Simulation summary

Compound; System; Theory; Remark; Result
Ir(CH2CHCH2)3* → Ir(CH2CHCH2)2(CH2CCH2)* + H* on Ir(111) precovered with 5.0 O/nm²; slab area 1.61 × 10⁻¹⁴ cm² per cell; optB88-vdW//rev-vdW-DF2; the same calculation in rev-vdW-DF2 missed its lab check on clean surfaces' barriers; "activation barrier from the adsorbed reactant 0.47 eV; energy of the transition state less that on the clean surface, both relative to the gas 0.04 eV"
the reaction Rh(PF3)* → Rh* + PF3* on Rh(111) precovered with 6.0 P per nm²; 1.01 nm² cell; r2SCAN+rVV10//rev-vdW-DF2; "the same calculation in rev-vdW-DF2 missed its lab check on clean surfaces' barriers; the barrier may be too high, as the path starts above the reactants' lowest state; the slab's lower magnetic state isn't used"; activation barrier from the adsorbed reactant 0.71 eV
splitting of RuCl2(CO)3* into RuCl2(CO)2* and CO* on the (0001) face of ruthenium with preadsorbed chlorine at 3.9 × 10¹⁴ cm⁻²; slab area 1.02 × 10⁻¹⁴ cm² per cell; rev-vdW-DF2; "this method missed its lab check on clean surfaces' barriers; the layer rearranges into a higher form than its reference, and a lower one may exist; the saddle has no imaginary mode on a rigid slab"; activation barrier from the adsorbed reactant 0.14 eV